Simulation summary

Compound	Symmetry	Theory	a [Å]	Lattice parameter c [Å]
AlCNbW	P-6m2	r²SCAN	3.055	13.69